{"formula": "the gas-phase dissociation SnMeF3 → SnF3 + CH3", "xc": "PBE0-D3(BJ)//ωB97X-D3(BJ)", "remark": "not checked against measurements", "dissociation energy at 0 K [eV]": 2.96}
{"formula": "isolated neutral Si–Re diatomic system", "case": "lowest state found, a positive value means Re is the positive end of the dipole", "xc": "scalar-relativistic r2SCAN", "electric dipole moment μ(r = 0.6 Å) [D]": 1.61, "electric dipole moment μ(r = 0.7 Å) [D]": 0.85, "electric dipole moment μ(r = 0.8 Å) [D]": 0.53, "electric dipole moment μ(r = 0.9 Å) [D]": 0.84, "electric dipole moment μ(r = 1 Å) [D]": 1.25, "electric dipole moment μ(r = 1.1 Å) [D]": 1.52}
{"formula": "Cu (111), bare", "case": "reaction CH3O3S* + H2O → MeSO3H + OH* at a full inhibitor layer of methanesulfonic acid (bound by MeSO3H → CH3SO3* + ½ H2; 5.4 per nm²), 1.48 nm² of surface per supercell", "xc": "optB88-vdW//r2SCAN+rVV10", "remark": "r2SCAN+rVV10 missed its lab check on layers' densities and losses; includes a rearrangement of the surface; other bonds change too", "transition-state energy relative to the adsorbed state [eV]": 0.55}
{"formula": "bare TiN(100)", "case": "reaction MoCl5 → MoCl4* + Cl* at a full inhibitor layer of hexanethiol (bound by HexSH → C6H13S* + ½ H2; 5.6 per nm²), less one molecule per cell,, 1.78 nm² cell", "xc": "rev-vdW-DF2//r2SCAN+rVV10", "remark": "not checked against measurements; other bonds change too; the inhibitors move aside, over an unknown barrier", "reaction energy to the adsorbed products, relative to the separated reactants [eV]": -3.03}
{"formula": "amorphous Si2N2O", "case": "reaction Si-N + H2 → Si-H + H-N of one molecule with one Si-N bond, at one 1.75 Å bond picked as typical, with the attacked Si bonded to 1 O and 3 N, and the leaving N to 3 Si at angles of 119° and 132° to the bond", "xc": "PBE0-D3(BJ) on r2SCAN+rVV10 geometries", "remark": "barely checked against measurements; a learned potential made the glass; other bonds change too; probably about 0.2 eV too low, to judge by coupled cluster on molecules; the highest of 2 saddles", "relative TS energy ΔETS (w.r.t. the gas-phase reactant and guest-free glass) [eV]": 2.73, "activation energy relative to the molecule's lowest-energy state next to the bond [eV]": 2.37}
{"formula": "the 180° domain wall on (100) in polar orthorhombic (Pca21) ZrO2", "case": "with the tetragonal pattern reversed and the polar layers shifted by half a cell", "xc": "DFT (PBEsol)", "remark": "not checked against measurements", "domain wall energy density [mJ/m²]": 697.4, "Eb for whole-wall migration by one step, oxygen staying within its cation tetrahedron [mJ/m²]": 218.5, "polarization discontinuity across the wall, O retained in its cation tetrahedron [μC cm⁻²]": 108.8}
{"formula": "Ru80O20 in amorphous form", "case": "generated by the melt-quench method, ionic motion neglected", "xc": "r2SCAN + Kubo-Greenwood on PBEsol geometries", "remark": "this method missed its lab check on glasses; a learned potential made the glass", "residual electrical resistivity [μΩ-cm]": 127}
{"formula": "MoI* dissociation to Mo* and I* on the Mo(321) surface", "xc": "harmonic transition-state theory on optB88-vdW//rev-vdW-DF2", "remark": "the same calculation in rev-vdW-DF2 missed its lab check on barriers", "log10 of the forward rate constant in s⁻¹ at 200 °C": 10.4, "log10 of the forward rate constant in s⁻¹ at 300 °C": 10.7, "log10 of the forward rate constant in s⁻¹ at 400 °C": 11.0, "log10 of the reverse rate constant in s⁻¹ at 300 °C, per site at unit coverages": 11.4}
{"formula": "2H-molybdenum disulphide", "sg": "P63/mmc", "case": "nearest-neighbor P_S–H_i pair, 2H polytype, at the measured lattice, charge 0, C3v symmetry, local vibrational mode: the highest of 2, mainly a stretch of P-H", "xc": "DFT (PBEsol)", "vibrational frequency in the harmonic approximation [cm^-1]": 2332}
{"formula": "the gas-phase ligand exchange NbF5 + AlH3 → NbHF4 + AlH2F", "xc": "r2SCAN-D4//ωB97X-D3(BJ)", "remark": "not checked against measurements", "ΔHTS (298 K, singlet, step 2 of 2, vs. separated reactants) [kJ mol⁻¹]": -85.9}
{"formula": "aqueous-phase oxidation of the Ge-H bond in the Ge(GeH3)F2-H cluster model of Ge by the HO2⁻ anion", "case": "3 more waters included explicitly, 1 mol dm⁻³ etchant, oxidation proceeds stepwise", "xc": "ωB97M-V/SMD//B3LYP-D4", "remark": "this method missed its lab check", "ΔE_elec of the reactant complex vs. separated reactants [kJ mol⁻¹]": -32.2, "relative electronic energy of the adduct intermediate (separated reactants set to zero) [kJ mol⁻¹]": -93.7, "product complex (PC) electronic energy relative to infinitely separated reactants [kJ mol⁻¹]": -500.6}
{"formula": "vacant O site near the junction of SiO2 with the (110) surface of Si", "case": "z = 0.9 Å into a-SiO2 (z = 0 at interface 2), bonding neighbors: 2 Si", "xc": "HSE06 hybrid DFT", "remark": "one site in one model; shallow levels aren't counted", "charge state of lowest formation energy over the whole Si band gap [e]": 0.00}
{"formula": "parallel-stacked bilayer InSe switched from AbbA BccB to AbbA CaaC by interlayer sliding", "case": "+2% equibiaxial strain, bottom-up stacking notation, uppercase anions", "xc": "r2SCAN+rVV10", "remark": "not checked against measurements", "line energy of a shear domain wall in the Frenkel-Kontorova model [eV/nm]": 0.682, "formation energy of a tensile domain wall within the FK model [eV/nm]": 1.115, "tensile domain wall thickness in the FK model [nm]": 5.51}
{"formula": "tetragonal (P42/nmc) HfO2 with Mg on 9.38% of the cation sites and compensating vacancies on 4.69% of the O sites", "case": "stress-free, one quasi-random Hf29Mg3O61 cell", "xc": "r2SCAN+rVV10", "remark": "the tetragonal cell is distorted, and is tetragonal only on average; nearer to cubic than to tetragonal", "average dynamical charge of Mg, Born (transverse) [e]": 2.28, "average dynamical charge of Hf, Born (transverse) [e]": 5.17, "average dynamical charge of O, Born (transverse) [e]": -2.57}
{"formula": "oxygen vacancy (V_O) close to the interface between amorphous ZrO2 and amorphous SiO2", "case": "mixed Si/Zr coordination (1 Si, 1 Zr), 0.3 Å inside a-ZrO2 from interface 1", "xc": "HSE06 hybrid DFT", "remark": "one site in one model", "total spin magnetisation in charge state 0 [μB]": 0.00, "smallest Si-Zr spacing across the vacancy for defect charge 0 [Å]": 2.88}
{"formula": "gaseous Pd(allyl)F", "case": "name: (allyl)fluoropalladium", "xc": "ωB97X-D3(BJ)", "Pd partial atomic charge (Hirshfeld) [e]": 0.59, "total Hirshfeld charge of the allyl fragment [e]": -0.08, "F partial atomic charge (Hirshfeld) [e]": -0.51}